First-principles data

We ran LDA on a neutral Zn vacancy (site 2 of 5) in La2Zn7Ga (P-4m2) (30-atom cell) and found that its density of states within about 0.4 eV of the Fermi level is 0.569 states/eV per atom. When a Ge substitutional on Se (next to 2 Ti and 1 Zr) in ZrTiSe$_{4}$ (P2/m) (1 of 16 replaced) is calculated with r2SCAN+D3(BJ), the lattice constant a is 5.964 Å, the lattice constant b is 3.683 Å, the lattice constant c is 6.348 Å, the mean distance from the doped site to its 3 nearest neighbours is 2.711 Å and the change in volume per atom is -1.863 %. When a neutral Sn vacancy in NiSn2 (Fm-3m) (24-atom cell) is calculated with HSE06 (remark: doubtful), the density of states within about 0.4 eV of the Fermi level is 0.350 states/eV per atom. When a neutral Cd monovacancy (next to 3 S and 1 Se) in Mg$_{3}$Cd$_{3}$S$_{5}$Se (Pm) (simulation box of 24 atoms) is calculated with PBEsol+D3(BJ) (remark: doubtful: the moment doesn't fit the electron count, so bands are partly filled on this k-mesh), the net spin moment of the cell is 0.889 μB and the largest spin moment on one atom is 0.163 μB. When a neutral O vacancy (site 2 of 3) in Ba2Ir3O8 (C2/m) (26-atom cell, from the pure elements) is calculated with PBEsol, the defect formation energy is 3.0 eV. We ran PBEsol on a Mg substitutional on Ag in Ca$_{5}$Ag$_{2}$Cd (Fmmm) (1 of 8 replaced) and found that its substitution energy is 0.9 eV. We ran PET-OMAD-S+D3(BJ) (machine-learned potential) on BiSe$_{2}$ (bismuth diselenide) (C2/m) and found that its energy of formation is -0.3 eV per atom. When a Co substitutional on Zr in cubic barium zirconate (1 of 8 replaced) is calculated with r²SCAN (remark: doubtful), the substitution energy is 9.5 eV. When Ag substituting for Bi in skippenite (Bi2Se2Te) (R-3m) (1 in 14) is calculated with rVV10 (remark: doubtful), the substitution energy is 1.5 eV. When a Zn substitutional on Al (next to 2 As and 2 P) in Al$_{3}$PAs$_{2}$ (I$\bar{4}$m2) (1 of 15 replaced) is calculated with mBEEF, the substitution energy is 1.9 eV. We ran r²SCAN on the MnCu$_{3}$Al$_{4}$(110) surface (P4/mmm) (film 10.3 angstroms in thickness) and found that its surface energy is 1.2 J/m². When the Cd$_{2}$Hg$_{2}$SSe$_{3}$(11$\bar{2}$0) surface (P3m1) (film 6.4 angstroms in thickness) is calculated with HSE06, the ionization potential is 6.3 eV. When a (010) film of Sr2Zn3O5 (about 8 Å thick (on the ordered crystal's own axes), with Cd for the outermost Zn) is calculated with HSE06, the ionization potential is 5.0 eV. We ran HISS+SOC on a Te substitutional on Se in Bi$_{2}$O$_{2}$Se (bismuth oxyselenide) (I4/mmm) (Te doping level: 20%) and found that its calculated widest gap near the Fermi level is 0.977 eV and its calculated gap between filled and empty levels is 0.977 eV. We ran LDA on RuP3 (P-1) (remark: doubtful: it includes the strain energy of another functional's geometry) and found that its energy of formation is -0.6 eV per atom. We ran optPBE-vdW on a C substitutional on N (site 2 of 2) in Ga$_{7}$N$_{2}$P$_{3}$As$_{2}$ (P1) (1 of 4 replaced) (remark: doubtful) and found that its substitution energy is 1.6 eV.